Simulation summary

crystal; symmetry; method; remark; formation energy referenced to the Cmmm phases of KTl2F7 and KIn2F7 [meV atom⁻¹]
F7InKTl; Amm2; r2SCAN meta-GGA; doubtful: the cell and its end members may not have kept one structure; 4.792